Formula & System & Functional & Remark & Result \\
\hline
Si-terminated IrSi(011) slab with one Pt atom substituted for Si in its uppermost atomic plane & b < a < c setting & rev-vdW-DF2 & - & height of Pt relative to the top atomic plane of the clean surface 0.37 Å; deviation of the platinum atom from the regular lattice position 0.44 Å; distance from the platinum atom to its nearest silicon neighbor 2.52 Å; distance from the platinum atom to its nearest iridium neighbor 2.59 Å; Pt Bader charge -0.33 e; largest host-lattice atomic displacement u$_{max}$ 0.21 Å \\
Pt substituting for one Si atom at a depth of 4.1 Å in Si-terminated NbSi$_{2}$(10$\bar{1}$2) & - & rev-vdW-DF2 & - & height of Pt relative to the top atomic plane of the clean surface -4.00 Å; deviation of the platinum atom from the regular lattice position 0.13 Å; distance from the platinum atom to its nearest silicon neighbor 2.51 Å; distance from the platinum atom to its nearest niobium neighbor 2.70 Å; Pt Bader charge -1.25 e; largest host-lattice atomic displacement u$_{max}$ 0.24 Å \\
one Pt atom filling a single Si vacancy 2.5 Å beneath the Ni/Si-terminated (111) facet of NiSi & b < a < c setting & rev-vdW-DF2 & - & height of Pt relative to the top atomic plane of the clean surface -2.17 Å; deviation of the platinum atom from the regular lattice position 0.31 Å; distance from the platinum atom to its nearest nickel neighbor 2.54 Å; distance from the platinum atom to its nearest silicon neighbor 2.57 Å; Pt Bader charge -0.75 e; largest host-lattice atomic displacement u$_{max}$ 0.79 Å \\
substitutional Pt at a site 2.5 Å below the Cu(110) surface & - & rev-vdW-DF2 & run without spin, though it may be magnetic & height of Pt relative to the top atomic plane of the clean surface -2.44 Å; deviation of the platinum atom from the regular lattice position 0.03 Å; distance from the platinum atom to its nearest copper neighbor 2.55 Å; Pt Bader charge -0.62 e; largest host-lattice atomic displacement u$_{max}$ 0.11 Å \\
Pt_Co defect 4.3 Å beneath the Co/Si-terminated (100) surface of CoSi & - & rev-vdW-DF2 & - & height of Pt relative to the top atomic plane of the clean surface -4.31 Å; deviation of the platinum atom from the regular lattice position 0.03 Å; distance from the platinum atom to its nearest silicon neighbor 2.43 Å; distance from the platinum atom to its nearest cobalt neighbor 2.73 Å; Pt Bader charge -1.49 e; largest host-lattice atomic displacement u$_{max}$ 0.15 Å \\
substitutional Pt at the Mo site 2.3 Å below the Mo/Si-terminated (110) surface of tetragonal MoSi$_{2}$ & - & rev-vdW-DF2 & - & height of Pt relative to the top atomic plane of the clean surface -2.37 Å; deviation of the platinum atom from the regular lattice position 0.06 Å; distance from the platinum atom to its nearest silicon neighbor 2.60 Å; distance from the platinum atom to its nearest molybdenum neighbor 3.14 Å; Pt Bader charge -1.11 e; largest host-lattice atomic displacement u$_{max}$ 0.25 Å \\
Pt in place of one Co atom 2.1 Å below the Al/Co-terminated CoAl(110) surface & - & rev-vdW-DF2 & - & height of Pt relative to the top atomic plane of the clean surface -2.10 Å; deviation of the platinum atom from the regular lattice position 0.04 Å; distance from the platinum atom to its nearest aluminum neighbor 2.53 Å; distance from the platinum atom to its nearest cobalt neighbor 2.78 Å; Pt Bader charge -2.46 e; largest host-lattice atomic displacement u$_{max}$ 0.17 Å \\